First-principles data

At the PBE0-D3(BJ)//ωB97X-D3(BJ) level, dissociative electron capture by gaseous VOF2 to give VOF + F⁻ (remark: not checked against measurements) shows an Eth (thermochemical, 0 K) of 2.23 eV.
According to LAK on r2SCAN geometries, an In atom (bonded to 6 O; 3.12 Å from the defect) at interstitial H (charge -1; as a hydroxyl; nearest metals Zn at 2.2 Å, Zn at 2.4 Å, In at 2.8 Å, Ga at 2.9 Å and Zn at 3.1 Å) in amorphous InGaZnO4 (remark: such values missed their lab check, which had only other elements; a learned potential made the glass; metals trap two of the electrons, and in HSE06 such forms are almost never as stable as charge +1; includes a lasting rearrangement of the glass) has a ¹¹⁵In C_Q of 211 MHz.
According to LAK on r2SCAN geometries, an O atom (bonded to 2 In and 1 Ga; 3.40 Å from the defect) at an O vacancy holding two H (charge +2; as one H on metal and a hydroxyl; the missing O was bonded to 2 In and 2 Zn; nearest metals Zn at 1.8 Å, In at 2.1 Å, In at 2.4 Å, Zn at 3.0 Å and Ga at 3.4 Å) in amorphous In-Ga-Zn oxide (In:Ga:Zn = 1:1:2) (remark: such values missed their lab check; a learned potential made the glass; the sign means little, as η is near 1) has a ¹⁷O C_Q of -3.23 MHz.
According to HSE06 on r2SCAN geometries, an O atom (bonded to 2 In, 1 Ga and 1 Zn at 1.84 to 2.60 Å) in amorphous phase of In-Ga-Zn-O with 2:2:1 cation stoichiometry (sample 3, generated by quenching, no defect introduced) (remark: such values missed their lab check; a learned potential made the glass) has a ¹⁷O C_Q of -4.16 MHz.
According to r²SCAN, Cu at a substitutional site in Ge (charge-state-specific ground-state geometry) has a minimum eigenvalue of the elastic dipole tensor P(q = -2), electron chemical potential at the VBM (positive for a defect that expands the host) of -4.6 eV, a middle eigenvalue of the elastic dipole tensor, charge state -2, EF at the valence band maximum (positive for lattice expansion) of 0.8 eV and a highest principal component of the elastic dipole tensor, P_max (charge state -2, Fermi level at the valence band maximum, positive for expansion of the host) of 0.8 eV.
According to PBEsol on HSE06 geometries, an Al-for-Hf substitution in monoclinic HfO2 (charge 0, spin 1/2, about C1 symmetry, nucleus: Hf with 7 O at 2.04 to 2.29 Å, 2.29 Å from the atom with the most spin) (remark: a lower, rearranged state exists) has a spin density integrated over the atom's Voronoi cell of -0.010 electrons.
According to LAK on r2SCAN geometries, an O atom (bonded to 3 Ga; 3.85 Å from the defect) at interstitial H (charge -1; as a hydroxyl; nearest metals Ga at 2.6 Å, Ga at 2.6 Å, Ga at 2.8 Å, Ga at 2.8 Å and Ga at 2.9 Å) in a-Ga2O3 (remark: such values missed their lab check; a learned potential made the glass; metals trap two of the electrons, and in HSE06 such forms are almost never as stable as charge +1) has a ¹⁷O C_Q of 5.73 MHz.
At the r²SCAN level, aluminum and cerium co-doped monoclinic Hf0.5Zr0.5O2 (P21/c) on 6.25% and 3.12% of cation sites respectively, with 1.56% of O sites vacant for charge compensation (zero external stress, random alloy modelled by one Zr15Hf14Al2CeO63 SQS) shows a mean static k value at fixed strain of 19.6, an ε_min^S (static, smallest principal value) of 16.8, an intermediate principal static dielectric constant at constant strain of 20.7 and a maximum principal value of the clamped static dielectric tensor (constant strain) of 21.2.
At the r²SCAN level, La on Rh's site at the intrinsic stacking fault on (111) in Rh (Fm-3m) (remark: not checked against measurements) shows an E_seg at the site nearest the fault plane, negative for binding of -0.265 eV.
According to HSE06 on r2SCAN geometries, an O atom (bonded to 1 In and 3 Zn; 3.56 Å from the defect) at interstitial H (charge -1; as H on metal; nearest metals Zn at 1.6 Å, In at 1.9 Å, Zn at 2.4 Å, Zn at 2.7 Å and In at 2.8 Å) in amorphous In-Zn mixed oxide with a molar In-to-Zn ratio of 1:1 (remark: such values missed their lab check; a learned potential made the glass; usually not the lowest form at this charge) has a ¹⁷O C_Q of 3.48 MHz.
At the r2SCAN+rVV10 on r2SCAN geometries level, an extra Ru atom in amorphous Ta2O5 (charge -1, Fermi level at mid-gap, mean over cells' lowest sites) (remark: not checked against measurements; a learned potential made the glass; charge or spin leaves the guest in some cells) shows a dissolution energy relative to bulk Ru of 4.12 eV and a solution energy relative to a free ruthenium atom of -2.55 eV.
According to r²SCAN, amorphous quaternary In-Ga-Zn-O oxide, In:Ga:Zn = 3:2:1 by atom count (remark: a learned potential made the glass; not checked against measurements) has an electron effective mass (mean) of 0.224 m₀.
According to r2SCAN+rVV10, 6.25 cat.% Sr-doped tetragonal (P42/nmc) HfO2 with charge-compensating vacancies on 3.12% of the oxygen sites and the dopants filling consecutive cation planes perpendicular to the c axis of the polar phase (Hf30Sr2O62 supercell, cell shape and volume relaxed to zero stress) (remark: the tetragonal cell is distorted, and is tetragonal only on average) has a volumetric mass density of 10.109 g/cm3 and an effective polar phonon frequency of 248 cm-1.
According to GGA-PBEsol, O2 Si1 (P3_121) (trigonal α-quartz lattice, stretched along [0001], other strains unconstrained) (remark: not checked against measurements; in r2SCAN an instability sets in before the peak) has an engineering strain corresponding to the ideal tensile strength of 45 %.
At the RPBE//rev-vdW-DF2 level, the step in which adsorbed NH3 and adsorbed Cl react to give adsorbed NH2 and adsorbed HCl on Ni/Si-terminated NiSi(111) (remark: the top lies below the separated reactants or products) shows a transition-state energy relative to the separately adsorbed reactants of 1.31 eV.
According to r²SCAN, the complex formed by antisite O on the N sublattice and a vacancy on the Si sublattice in N2 O1 Si2 (Cmc2_1) (charge-state-specific ground-state geometry) (remark: not checked against measurements) has a (0/+) CTL above the VBM of 0.57 eV, a linear pressure coefficient of ε(+1/0) − E_VBM of 2 meV/GPa and a pressure derivative of the (+1/0) level depth below the conduction-band minimum of 65 meV/GPa.
According to rev-vdW-DF2 with HSE06 band edges, N on Se's site in α-GeSe (Pnma) (with the pure elements as reservoirs) (remark: not checked against measurements) has a formation energy with the Fermi level at midgap of 1.43 eV and a favored charge state for the Fermi level at the gap center of -1 e.
According to r2SCAN-D4/SMD//B3LYP-D4, the aqueous-phase reaction between Si(OH)3(SiH2CH3) and H2O forming SiH3(CH3) and Si(OH)4 (1 molar in pure water, molecules treated as undissociated, explicit solvent omitted) (remark: checked against only a few measurements) has a Gibbs free energy of reaction at 25 °C of -128.6 kJ mol⁻¹.
According to DD-RSH-CAM, a Cu-for-B substitution in zinc-blende BAs (remark: less sure for a partly filled d or f shell; this method missed its lab check) has a (0/+) CTL above the VBM of 0.22 eV, a (0/+) CTL below the CBM of 1.57 eV, a (-/0) CTL above the VBM of 0.61 eV, a (-/0) CTL below the CBM of 1.19 eV, a (2-/-) CTL above the VBM of 1.25 eV and a (2-/-) CTL below the CBM of 0.54 eV.
According to harmonic transition-state theory on rev-vdW-DF2, the decomposition SiClI3* → SiI3* + Cl* over Ni-terminated δ-Ni2Si(100), indexed with b < a < c (remark: this method missed its lab check on barriers; DFT didn't follow the whole path) has a base-10 logarithm of the forward reaction rate constant in s⁻¹ at 200 °C of 11.0, a base-10 logarithm of the forward reaction rate constant in s⁻¹ at 300 °C of 11.2, a base-10 logarithm of the forward reaction rate constant in s⁻¹ at 400 °C of 11.3, a 300 °C reverse rate constant per site at unit coverages, log10(k/s⁻¹) of -1.7 and a common logarithm of the reaction probability per molecule striking the surface from the gas at 300 °C of 0.0.
At the r²SCAN level, the Os2Al3-type Ru2Al3(110) / 4 atomic planes of hcp Ru(0001) / Os2Al3-type Ru2Al3(110) junction (listed from the bottom up, matched at 3:15:3 surface cells, strained by up to 2.3%, each crystal's close-packed rows turned from the last one's by 25° then 25°) (remark: an idealized interface) shows an interlayer spacing (between the Ru and the upper Ru2Al3) of 2.31 Å, a d_min(Ru–Al) across the Ru/upper Ru2Al3 interface of 2.46 Å and a shortest Ru-Ru distance (between the Ru and the upper Ru2Al3) of 2.51 Å.
According to GGA-PBEsol, polar orthorhombic (Pca21) HfO2 with La on 12.5% of the cation sites and F on 6.25% of the anion sites (zero external stress, single Hf28La4O60F4 SQS cell, lowest-lying free (unconstrained) switching path found, 32-f.u. cell) (remark: not checked against measurements) has a ferroelectric switching barrier of 48.2 meV per formula unit.
At the B2GP-PLYP-D3(BJ)//ωB97X-D3(BJ) level, the gas-phase ion-pair formation e⁻ + As(OH)3 → As(OH)2⁺ + OH⁻ + e⁻ (remark: not checked against measurements) shows an Eth (thermochemical, 0 K) of 9.60 eV.
According to r²SCAN, ZrO2 (polar orthorhombic Pca2₁) doped with La on 6.25% of the cation sublattice and charge-balanced by vacancies on 1.56% of O sites (ε_biax = -2%, (001) film, one Zr30La2O63 SQS, monodomain, axes: 1 long, 3 along P (P = 0 in fluorite)) (remark: not checked against measurements) has a stiffness tensor element c44 of 82 GPa, a stiffness tensor element c55 of 81 GPa and a stiffness tensor element c66 of 120 GPa.